Computed values

According to PBEsol, tetragonal Be4 Mn1 Ni3 in I4/mmm has a calculated band-gap energy of 0.00 eV.

According to r2SCAN+rVV10, hexagonal H1 I1 Mg1 S1 in P6$_{3}$mc has a calculated band-gap energy of 3.85 eV.